DFT results

Ga on In's site beside a vacancy of Se in free-standing monolayer InSe / DFT-HSE06 (remark: not checked against measurements) / pairing energy (energy released on pairing) for neutral pair from neutral constituents -0.19 eV